Relaxed structures from a DFT study of HCOOH adsorbed on Mo(110) precovered with 4.5 N(CH3)2 per nm²

They can include metastable forms and reference structures, such as a clean host or a free molecule. Learned potentials proposed many of the starting structures, and made any amorphous part.

A slab (C11H32Mo64N5O2), relaxed in rev-vdW-DF2 with the first 32 atoms held:
114
Lattice="10.9074 0 0 -3.6358 10.2836 0 0 0 22.5" pbc="T T F"
Mo 0 0 6
Mo 2.727 0 6
Mo 5.454 0 6
Mo 8.181 0 6
Mo -0.909 2.571 6
Mo 1.818 2.571 6
Mo 4.545 2.571 6
Mo 7.272 2.571 6
Mo -1.818 5.142 6
Mo 0.909 5.142 6
Mo 3.636 5.142 6
Mo 6.363 5.142 6
Mo -2.727 7.713 6
Mo 0 7.713 6
Mo 2.727 7.713 6
Mo 5.454 7.713 6
Mo 0.909 1.285 8.226
Mo 3.636 1.285 8.226
Mo 6.363 1.285 8.226
Mo 9.089 1.285 8.226
Mo 0 3.856 8.226
Mo 2.727 3.856 8.226
Mo 5.454 3.856 8.226
Mo 8.181 3.856 8.226
Mo -0.909 6.427 8.226
Mo 1.818 6.427 8.226
Mo 4.545 6.427 8.226
Mo 7.272 6.427 8.226
Mo -1.818 8.998 8.226
Mo 0.909 8.998 8.226
Mo 3.636 8.998 8.226
Mo 6.363 8.998 8.226
Mo 2.728 0.003 10.444
Mo 1.837 2.564 10.447
Mo 4.583 2.567 10.445
Mo 0.893 5.159 10.441
Mo -2.705 7.698 10.444
Mo 0.018 7.692 10.43
Mo 5.439 0.013 10.47
Mo 8.155 0.029 10.482
Mo 10.885 0.03 10.478
Mo 7.308 2.541 10.477
Mo -0.886 2.558 10.451
Mo 3.62 5.162 10.483
Mo 6.331 5.178 10.489
Mo 9.055 5.166 10.471
Mo 2.748 7.69 10.471
Mo 5.493 7.676 10.484
Mo 2.739 3.842 12.527
Mo 5.483 3.836 12.547
Mo 8.173 3.848 12.535
Mo -0.025 3.863 12.516
Mo 3.719 8.948 12.539
Mo -1.843 8.987 12.5
Mo 6.362 8.966 12.538
Mo 0.97 8.996 12.582
Mo 0.904 1.236 12.677
Mo 3.568 1.314 12.653
Mo -0.894 6.394 12.666
Mo 1.761 6.489 12.663
Mo 6.38 1.319 12.8
Mo 9.1 1.298 12.899
Mo 4.477 6.443 12.94
Mo 7.285 6.425 12.93
O 4.78 0.331 14.114
N -0.202 1.48 14.516
N 2.786 6.235 14.534
N -1.961 6.693 14.522
N 7.641 1.135 14.558
H -0.065 3.645 14.635
N 5.87 6.228 14.601
H -2.025 8.862 14.59
H 3.074 4.085 14.694
H 3.999 9.284 14.722
C 3.663 0.993 14.794
H 5.649 4.079 14.768
H 7.78 3.181 15.032
H 2.242 8.229 15.036
H 9.006 4.677 15.149
H 5.884 8.275 15.108
H 7.013 9.733 15.088
C 0.044 2.721 15.249
C 2.648 4.96 15.243
C -1.724 7.972 15.195
H 3.092 0.209 15.313
C 3.854 10.196 15.34
C 5.858 4.984 15.377
C -0.059 0.43 15.529
C 7.574 2.227 15.532
H 1.591 4.769 15.482
C -1.702 5.676 15.549
C 2.333 7.245 15.507
H -0.661 8.085 15.48
C 5.867 7.298 15.604
O 4.087 1.985 15.687
H 1.067 2.72 15.67
H 2.853 10.148 15.807
H 6.819 4.819 15.886
H -0.644 5.707 15.883
H 1.335 6.968 15.901
H 0.965 0.423 15.957
H 6.57 2.29 15.993
H -0.672 2.858 16.084
H -2.338 8.074 16.113
H 4.612 10.126 16.143
H 3.202 4.962 16.202
H 5.077 5.017 16.155
H 4.964 7.248 16.238
H 8.314 2.077 16.341
H 6.742 7.213 16.273
H 10.151 0.599 16.374
H 8.577 5.847 16.447
H 3.017 7.312 16.378
H 4.296 1.569 16.548

A slab (C11H32Mo64N5O2), relaxed in rev-vdW-DF2 with the first 32 atoms held:
114
Lattice="10.9074 0 0 -3.6358 10.2836 0 0 0 22.5" pbc="T T F"
Mo 0 0 6
Mo 2.727 0 6
Mo 5.454 0 6
Mo 8.181 0 6
Mo -0.909 2.571 6
Mo 1.818 2.571 6
Mo 4.545 2.571 6
Mo 7.272 2.571 6
Mo -1.818 5.142 6
Mo 0.909 5.142 6
Mo 3.636 5.142 6
Mo 6.363 5.142 6
Mo -2.727 7.713 6
Mo 0 7.713 6
Mo 2.727 7.713 6
Mo 5.454 7.713 6
Mo 0.909 1.285 8.226
Mo 3.636 1.285 8.226
Mo 6.363 1.285 8.226
Mo 9.089 1.285 8.226
Mo 0 3.856 8.226
Mo 2.727 3.856 8.226
Mo 5.454 3.856 8.226
Mo 8.181 3.856 8.226
Mo -0.909 6.427 8.226
Mo 1.818 6.427 8.226
Mo 4.545 6.427 8.226
Mo 7.272 6.427 8.226
Mo -1.818 8.998 8.226
Mo 0.909 8.998 8.226
Mo 3.636 8.998 8.226
Mo 6.363 8.998 8.226
Mo 2.711 0.014 10.438
Mo 1.834 2.554 10.445
Mo 0.889 5.143 10.428
Mo -2.704 7.696 10.449
Mo 5.431 0.028 10.464
Mo 8.141 0.035 10.496
Mo 10.874 0.025 10.473
Mo 4.565 2.549 10.476
Mo 7.308 2.537 10.49
Mo -0.892 2.554 10.454
Mo 3.614 5.155 10.466
Mo 6.337 5.167 10.471
Mo 9.058 5.173 10.468
Mo 0.026 7.697 10.455
Mo 2.75 7.704 10.459
Mo 5.492 7.673 10.486
Mo 5.477 3.848 12.543
Mo 8.166 3.843 12.538
Mo -0.044 3.873 12.51
Mo -1.85 9.007 12.52
Mo 0.889 9.012 12.521
Mo 3.651 9.013 12.508
Mo 6.363 8.99 12.533
Mo 2.747 3.871 12.565
Mo 0.931 1.241 12.666
Mo 3.595 1.319 12.675
Mo -0.887 6.381 12.681
Mo 1.812 6.438 12.696
Mo 4.589 6.415 12.793
Mo 6.303 1.281 12.93
Mo 9.108 1.286 12.926
Mo 7.314 6.438 12.913
O 3.082 6.582 14.384
N 4.644 1.013 14.536
N -0.154 1.527 14.508
C 2.378 5.383 14.544
N -2.003 6.612 14.528
N 7.694 1.096 14.595
H -0.147 3.707 14.595
N 5.869 6.268 14.561
H 1.25 9.123 14.614
H -1.846 8.771 14.657
H 5.865 4.144 14.757
H 3.051 4.516 14.756
H 3.814 9.245 14.78
H 5.921 8.326 15.002
H 7.727 3.147 15.076
H 8.827 4.579 15.083
H 7.167 9.79 15.128
C 0.104 2.796 15.19
H 4.297 3 15.181
C 0.844 9.998 15.192
H 0.759 6.061 15.297
C -1.808 7.849 15.279
C 5.703 5.059 15.363
H -0.213 9.825 15.436
C 4.038 10.146 15.387
C 0.103 0.503 15.529
H 1.16 2.881 15.495
C -1.93 5.558 15.546
C 5.728 7.373 15.511
C 4.231 1.982 15.565
C 7.695 2.178 15.585
O 1.469 5.455 15.607
H 4.698 5.03 15.823
H -0.821 7.844 15.782
H 1.162 0.529 15.857
H 3.182 1.798 15.872
H 4.706 7.402 15.933
H 5 9.971 15.89
H -0.519 2.914 16.099
H -0.952 5.542 16.063
H -2.581 7.99 16.058
H 1.409 9.943 16.143
H 6.786 2.149 16.211
H 6.434 5.002 16.19
H 3.267 10.205 16.174
H 8.564 2.094 16.262
H 8.215 5.718 16.33
H 10.39 0.678 16.432
H 6.44 7.263 16.352
H 4.852 1.893 16.479

A slab (C10H30Mo64N5), relaxed in rev-vdW-DF2 with the first 32 atoms held:
109
Lattice="10.9074 0 0 -3.6358 10.2836 0 0 0 22.5" pbc="T T F"
Mo 0 0 6
Mo 2.727 0 6
Mo 5.454 0 6
Mo 8.181 0 6
Mo -0.909 2.571 6
Mo 1.818 2.571 6
Mo 4.545 2.571 6
Mo 7.272 2.571 6
Mo -1.818 5.142 6
Mo 0.909 5.142 6
Mo 3.636 5.142 6
Mo 6.363 5.142 6
Mo -2.727 7.713 6
Mo 0 7.713 6
Mo 2.727 7.713 6
Mo 5.454 7.713 6
Mo 0.909 1.285 8.226
Mo 3.636 1.285 8.226
Mo 6.363 1.285 8.226
Mo 9.089 1.285 8.226
Mo 0 3.856 8.226
Mo 2.727 3.856 8.226
Mo 5.454 3.856 8.226
Mo 8.181 3.856 8.226
Mo -0.909 6.427 8.226
Mo 1.818 6.427 8.226
Mo 4.545 6.427 8.226
Mo 7.272 6.427 8.226
Mo -1.818 8.998 8.226
Mo 0.909 8.998 8.226
Mo 3.636 8.998 8.226
Mo 6.363 8.998 8.226
Mo 2.721 0.018 10.447
Mo 5.445 0.004 10.448
Mo 0.89 5.151 10.442
Mo -2.706 7.702 10.445
Mo 0.014 7.704 10.437
Mo 8.157 0.015 10.467
Mo 10.881 0.027 10.481
Mo 7.3 2.54 10.482
Mo -0.889 2.553 10.456
Mo 1.833 2.562 10.452
Mo 4.558 2.559 10.455
Mo 3.62 5.159 10.478
Mo 6.328 5.178 10.483
Mo 9.054 5.17 10.47
Mo 2.753 7.683 10.472
Mo 5.489 7.674 10.491
Mo 2.744 3.819 12.536
Mo -0.029 3.86 12.52
Mo 8.173 3.87 12.531
Mo -1.827 9.014 12.529
Mo 0.913 9.02 12.535
Mo 3.662 8.986 12.532
Mo 6.363 8.973 12.54
Mo 3.654 1.279 12.61
Mo 5.471 3.841 12.552
Mo 0.924 1.241 12.682
Mo 6.357 1.332 12.702
Mo -0.894 6.395 12.671
Mo 1.766 6.446 12.655
Mo 9.107 1.287 12.895
Mo 4.466 6.438 12.931
Mo 7.278 6.44 12.936
N 7.564 1.132 14.507
N -0.225 1.475 14.506
N 2.765 6.241 14.539
N -1.967 6.692 14.525
H -0.115 3.638 14.646
N 5.854 6.256 14.605
H -1.939 8.874 14.623
H 3.074 4.102 14.717
H 3.935 9.274 14.691
H 5.624 4.119 14.79
H 7.665 3.179 14.991
H 2.138 8.223 14.989
H 7.041 9.718 15.046
H 8.948 4.669 15.14
H 5.835 8.311 15.087
C -1.718 7.959 15.221
C -0.025 2.711 15.258
C 2.633 4.973 15.262
C 3.764 10.194 15.291
C 5.841 5.024 15.397
C -0.071 0.413 15.508
C 7.46 2.22 15.482
H 1.575 4.769 15.485
C -1.731 5.66 15.544
C 2.284 7.259 15.49
C 5.831 7.339 15.593
H -0.666 8.034 15.552
H 0.98 2.717 15.72
H 2.75 10.145 15.73
H 0.949 0.428 15.944
H 6.445 2.265 15.925
H 6.803 4.854 15.904
H -0.672 5.662 15.876
H 1.308 6.95 15.911
H -0.777 2.831 16.063
H -2.367 8.07 16.113
H 4.503 10.135 16.116
H 3.171 4.995 16.231
H 5.065 5.072 16.179
H 4.925 7.282 16.223
H 10.116 0.547 16.339
H 8.182 2.075 16.31
H 6.703 7.277 16.268
H 2.978 7.391 16.345
H 8.557 5.844 16.445
